Computed values

compound, space group, case, theory, remark, result
NbTi3O8, "Immm, no. 71", "neutral Ti-site vacancy (VTi) (site 2 of 2), supercell size: 36 atoms", hybrid DFT (HSE06), -, DOS within ~0.4 eV of EF 0.186 states/eV per atom
HfNbNiSi2(010) slab, "C2/m, no. 12", film thickness 5.7 Å, hybrid DFT (HSE06), -, theoretical VBM–CBM gap 0.00 eV
Zr4InN3, P63/mmc, "neutral N vacancy (site 1 of 2), 48-atom cell, from the pure elements", hybrid DFT (HSE06), doubtful: it includes the strain energy of another functional's geometry, defect formation energy 3.52 eV
MgV4O10, P-1, "neutral V vacancy (4-fold site), 30-atom cell, from the pure elements", r²SCAN+D3(BJ)-ATM, doubtful: it includes the strain energy of another functional's geometry, defect formation energy 9.65 eV
SrZnO2 (strontium zinc oxide), "Pnma, no. 62", "(100) facet, film thickness 11.6 Å", HSE03, -, VBM depth below vacuum 5.78 eV
Hf4S2Se5Te, "P3m1, no. 156", "neutral S-site vacancy (VS) (site 1 of 2), supercell size: 48 atoms", DFT (r2SCAN), -, DOS within ~0.4 eV of EF 0.223 states/eV per atom
AlB2-type yttrium diboride, "P6/mmm, no. 191", "Ag on the Y site (AgY), substituted fraction x = 1/8", r²SCAN+SOC, -, DOS within ~0.4 eV of EF 0.234 states/eV per atom
SrCu2GeS4, P3221, "neutral H interstitial, 24-atom cell, from the pure elements", DFT (r2SCAN), -, defect formation energy 1.03 eV
Ca2ZnNAs, "P4/mmm, no. 123", "Sn on the As site (SnAs), substituted fraction x = 1/6", DFT (PBEsol), -, DOS within ~0.4 eV of EF 0.129 states/eV per atom
IrCoNi4Al6, "I4mm, no. 107", -, vdW-DF-cx, -, DOS within ~0.4 eV of EF 0.486 states/eV per atom
Sr2IrNi, R3m, "Pd substituting for Ir, 1 in 7", DFT (r2SCAN), -, DOS within ~0.4 eV of EF 1.012 states/eV per atom
TiZn6(0001) slab, "R-3m, no. 166", film thickness 13.8 Å, hybrid DFT (HSE06), -, DOS within ~0.2 eV of EF 0.383 states/eV per atom
Pt3Ag, "R-3m, no. 166", -, DFT (r2SCAN), -, DOS within ~0.2 eV of EF 1.089 states/eV per atom; average vF 4.184 10⁵ m/s
Pd4Cu5(110) slab, "I4/mmm, no. 139", film thickness 22.6 Å, DFT (r2SCAN), -, mean nearest-neighbour (NN) spacing 2.596 angstrom; height difference between the highest and lowest nuclei in the film 21.06 angstrom; minimum atomic pair distance r_min 2.570 angstrom
Fe4CoPt3, I4/mmm, "(100) surface, 5.6 Å film", EAM (force field), -, surface energy 2.51 J/m²
FePdNi4, "C2/m, no. 12", -, hybrid DFT (HSE06), -, theoretical VBM–CBM gap 0.00 eV